DFT results

C13H9Cu2N3O4 (space group Pc, No. 7)
functional: r²SCAN+rVV10
average QTAIM charge of Cu: 0.72 e
average QTAIM charge of C: 0.47 e
average QTAIM charge of O: -1.25 e
average QTAIM charge of N: -1.38 e
average QTAIM charge of H: 0.17 e

CsNiIrF6 (space group Imma, No. 74)
functional: r²SCAN+U
average QTAIM charge of Cs: 0.95 e
average QTAIM charge of Ni: 1.51 e
average QTAIM charge of Ir: 1.74 e
average QTAIM charge of F: -0.70 e

Sr6Ca12Mg (space group R-3, No. 148)
functional: DFT (r2SCAN)
average QTAIM charge of Sr: 0.77 e
average QTAIM charge of Mg: -3.22 e

LiTlSrF6 (space group P312)
functional: DFT (r2SCAN)
average QTAIM charge of Li: 0.92 e
average QTAIM charge of Tl: 1.93 e
average QTAIM charge of Sr: 1.75 e
average QTAIM charge of F: -0.77 e

ordered Mg0.625Zn0.375 (space group P63/mcm, No. 193)
functional: DFT (r2SCAN)
average QTAIM charge of Mg: 1.44 e
average QTAIM charge of Zn: -2.39 e

La2MnGe4 (space group Amm2, No. 38)
functional: DFT (r2SCAN)
average QTAIM charge of La: 1.50 e
average QTAIM charge of Mn: 0.33 e
average QTAIM charge of Ge: -0.83 e

BaBi6O4(AsO4)4 (space group P-1, No. 2)
functional: DFT (r2SCAN)
average QTAIM charge of Ba: 1.64 e
average QTAIM charge of Bi: 2.04 e
average QTAIM charge of As: 2.80 e
average QTAIM charge of O: -1.25 e

La8CoAu2 (space group C2/m, No. 12)
functional: DFT (r2SCAN)
average QTAIM charge of La: 0.66 e
average QTAIM charge of Co: -1.58 e
average QTAIM charge of Au: -1.84 e

KHg2SeBr8 (space group P-1, No. 2)
functional: r²SCAN+rVV10
average QTAIM charge of K: 0.85 e
average QTAIM charge of Hg: 0.71 e
average QTAIM charge of Se: 0.70 e
average QTAIM charge of Br: -0.37 e

Ca3ScTe4 (space group Cmmm)
functional: r²SCAN+rVV10
average QTAIM charge of Ca: 1.44 e
average QTAIM charge of Sc: 1.60 e
average QTAIM charge of Te: -1.48 e

SrHg2 (space group Imma, No. 74)
functional: DFT (r2SCAN)
average QTAIM charge of Sr: 1.42 e
average QTAIM charge of Hg: -0.71 e

SrAgBi2 (space group P4/nmm, No. 129)
functional: r²SCAN+rVV10
average QTAIM charge of Sr: 1.36 e
average QTAIM charge of Ag: -0.29 e
average QTAIM charge of Bi: -0.53 e

HfNbNiGe2 (space group C2/m, No. 12)
functional: DFT (r2SCAN)
average QTAIM charge of Hf: 1.55 e
average QTAIM charge of Nb: 0.94 e
average QTAIM charge of Ni: -0.68 e
average QTAIM charge of Ge: -0.90 e

cubic barium fluoride (space group Fm-3m, No. 225)
functional: DFT (r2SCAN)
average QTAIM charge of Ba: 1.72 e
average QTAIM charge of F: -0.86 e

zinc blende gallium antimonide (space group F-43m, No. 216)
functional: r²SCAN+rVV10
average QTAIM charge of Ga: 0.37 e
average QTAIM charge of Sb: -0.37 e

C15H17F2NO (space group P-1)
functional: r²SCAN+rVV10
average QTAIM charge of C: 0.18 e
average QTAIM charge of H: 0.05 e
average QTAIM charge of O: -1.06 e
average QTAIM charge of N: -1.08 e
average QTAIM charge of F: -0.69 e

MgTiRhGa (space group F-43m, No. 216)
functional: DFT (r2SCAN)
average QTAIM charge of Mg: 1.56 e
average QTAIM charge of Ti: 1.16 e
average QTAIM charge of Rh: -2.07 e
average QTAIM charge of Ga: -0.64 e

GdBi4O8 (space group Cm, No. 8)
functional: DFT (r2SCAN)
average QTAIM charge of Gd: 2.18 e
average QTAIM charge of Bi: 1.97 e
average QTAIM charge of O: -1.26 e

La2Ru (space group P42/mnm, No. 136)
functional: DFT (r2SCAN)
average QTAIM charge of La: 0.99 e
average QTAIM charge of Ru: -1.97 e

YMn2PN (space group Cmcm, No. 63)
functional: DFT (r2SCAN)
average QTAIM charge of Y: 1.88 e
average QTAIM charge of Mn: 0.70 e
average QTAIM charge of P: -1.51 e
average QTAIM charge of N: -1.77 e

TlCuPaS3 (space group Cmcm, No. 63)
functional: DFT (r2SCAN)
average QTAIM charge of Tl: 0.68 e
average QTAIM charge of Cu: 0.44 e
average QTAIM charge of Pa: 2.19 e
average QTAIM charge of S: -1.10 e

SrIrIO6 (space group P312, No. 149)
functional: DFT (r2SCAN)
average QTAIM charge of Sr: 1.72 e
average QTAIM charge of Ir: 1.63 e
average QTAIM charge of I: 3.25 e
average QTAIM charge of O: -1.10 e

KZn4(PO4)3 (space group Pccn, No. 56)
functional: DFT (r2SCAN)
average QTAIM charge of K: 0.89 e
average QTAIM charge of Zn: 1.40 e
average QTAIM charge of P: 3.88 e
average QTAIM charge of O: -1.51 e

MgVO3 (space group Pnma, No. 62)
functional: r²SCAN+U
average QTAIM charge of Mg: 1.77 e
average QTAIM charge of V: 2.22 e
average QTAIM charge of O: -1.33 e

BaCaGe (space group Pnma, No. 62)
functional: DFT (r2SCAN)
average QTAIM charge of Ba: 1.12 e
average QTAIM charge of Ca: 1.30 e
average QTAIM charge of Ge: -2.42 e

TaRh6Pt5 (space group Cmmm, No. 65)
functional: DFT (r2SCAN)
average QTAIM charge of Ta: 1.73 e
average QTAIM charge of Rh: -0.01 e
average QTAIM charge of Pt: -0.34 e

MoPd6Al (space group P4/mmm, No. 123)
functional: DFT (r2SCAN)
average QTAIM charge of Mo: 1.05 e
average QTAIM charge of Pd: -0.45 e
average QTAIM charge of Al: 1.63 e

TiFe6Ga (space group Cmmm, No. 65)
functional: DFT (r2SCAN)
average QTAIM charge of Ti: 1.20 e
average QTAIM charge of Fe: -0.17 e
average QTAIM charge of Ga: -0.20 e

Ba3Ga2Sn2 (space group Immm, No. 71)
functional: DFT (r2SCAN)
average QTAIM charge of Ba: 1.20 e
average QTAIM charge of Ga: -0.56 e
average QTAIM charge of Sn: -1.24 e

FeNi5 (space group Cmmm, No. 65)
functional: DFT (r2SCAN)
average QTAIM charge of Fe: 0.52 e
average QTAIM charge of Ni: -0.10 e

FePt3Al (space group C2/c)
functional: DFT (r2SCAN)
average QTAIM charge of Fe: 0.90 e
average QTAIM charge of Pt: -1.02 e
average QTAIM charge of Al: 2.16 e

Sc2In3UTe6 (space group C2/m, No. 12)
functional: r²SCAN+rVV10
average QTAIM charge of Sc: 1.66 e
average QTAIM charge of In: 0.56 e
average QTAIM charge of U: 1.67 e
average QTAIM charge of Te: -1.11 e